DFT results

At the optB88-vdW//rev-vdW-DF2 level, MoI₄(ads) on Mo₃Si(110) (Si-term., 7.4 CH₃/nm² preadsorbed) (lateral cell area: 1.35 nm²) (remark: the same calculation in rev-vdW-DF2 missed its lab check on clean surfaces; the layer has a lower arrangement that the search missed) shows an adsorption energy E_ads (negative = bound) of -0.70 eV.
At the r2SCAN+rVV10 level, XeF₂ adsorption on GaN(0001) covered by NH₂ on 0.75 and NH₃ on 0.25 of the top Ga atoms (not dissociated, surface concentration 0.95E14 cm-2) (remark: not checked against measurements; the slab has an unscreened polarization field; at best metastable, as a reacted form is lower in r2SCAN+rVV10) shows an adsorption energy (negative if bound) of -0.34 eV.
At the rev-vdW-DF2 level, atomic I adsorbed on Si-terminated PtSi(011) (axes b < a < c) precovered with 5.1 F per nm² (lateral cell area: 1.58 nm²) (remark: this method missed its lab check on clean surfaces) shows an adsorption energy E_ads (negative = bound) of -1.78 eV and an adsorption energy penalty vs. the clean surface (positive = weaker binding) of 0.95 eV.
According to RPBE-D3//r2SCAN+rVV10, bare Ge(111)-(2×2) with adatoms and rest atoms, with adsorbed CO (not dissociated, surface concentration 0.60E14 cm-2) (remark: the same calculation in r2SCAN+rVV10 missed its lab check; at best metastable, as a reacted form is lower in r2SCAN+rVV10) has an adsorption energy (negative if bound) of -0.15 eV.
At the rev-vdW-DF2 level, atomic F adsorbed on Ru/Si-terminated CsCl-type RuSi(110) precovered with 14.4 Ru per nm² (lateral cell area: 0.97 nm²) (remark: this method missed its lab check on clean surfaces; the surface itself rearranges; the program warned about an electronic state) shows an adsorption energy E_ads (negative = bound) of -4.93 eV and an adsorption energy penalty vs. the clean surface (positive = weaker binding) of -0.22 eV.
According to r2SCAN+rVV10//rev-vdW-DF2, SiH₃N(CH₃)₂ on Ni/Si-terminated NiSi(111) + 1.9 Me-amd/nm² precoverage (1.54 nm² cell, Me-amd: N,N'-dimethylacetamidinate) (remark: the same calculation in rev-vdW-DF2 missed its lab check on clean surfaces; the layer rearranges into a higher form than its reference, and a lower one may exist; an adsorbed state may be short-lived; the search may have missed a lower arrangement of the layer) has an adsorption energy E_ads (negative = bound) of -1.17 eV.
According to RPBE//rev-vdW-DF2, CH₃ on Al-terminated NiAl(100) (remark: the same calculation in rev-vdW-DF2 missed its lab check) has an adsorption energy E_ads (negative = bound) of -2.31 eV and a formation energy with CH₄(g) and H₂(g) as reference states of 0.06 eV.
At the HSE06-D3//r2SCAN+rVV10 level, SiH2(NHtBu)2 adsorbed on hydroxylated bixbyite In2O3(111), with 3.4 bridging OH per nm² (not dissociated, surface concentration 0.56E14 cm-2) (remark: not checked against measurements; at best metastable, as a reacted form is lower in r2SCAN+rVV10) shows an adsorption energy (negative if bound) of -2.05 eV.
At the r2SCAN+rVV10//rev-vdW-DF2 level, CH₃CH₂OH adsorbed on the (0001) surface of Ru precovered with 3.1 Me-amd per nm² (1.59 nm² cell, Me-amd: N,N'-dimethylacetamidinate) (remark: the same calculation in rev-vdW-DF2 missed its lab check on clean surfaces) shows an adsorption energy E_ads (negative = bound) of -0.59 eV.
At the r2SCAN+rVV10//rev-vdW-DF2 level, Al(CH₃)₃ adsorbed on Al-terminated Al₃Ti(110) precovered with 6.4 I per nm² (lateral cell area: 1.4 nm²) (remark: the same calculation in rev-vdW-DF2 missed its lab check on clean surfaces; the layer has a lower arrangement that the search missed) shows an adsorption energy E_ads (negative = bound) of -0.57 eV.
According to optB88-vdW//rev-vdW-DF2, H₂ on Ir(111) in the presence of preadsorbed Cp (1.2 × 10¹⁴ cm⁻²) (lateral cell area: 1.61 nm²) (remark: the same calculation in rev-vdW-DF2 missed its lab check on clean surfaces) has an adsorption energy E_ads (negative = bound) of -0.11 eV.
According to r2SCAN+rVV10//rev-vdW-DF2, Al(CH3)3 adsorbed on Al-terminated γ-TiAl(110) precovered with 3.7 CH3CH(CH3)O per nm² (lateral cell area: 1.37 nm²) (remark: the same calculation in rev-vdW-DF2 missed its lab check on clean surfaces; an adsorbed state may be short-lived; it may split as it lands; the search may have missed a lower arrangement of the layer; the slab's lower magnetic state isn't used) has an adsorption energy E_ads (negative = bound) of -0.41 eV.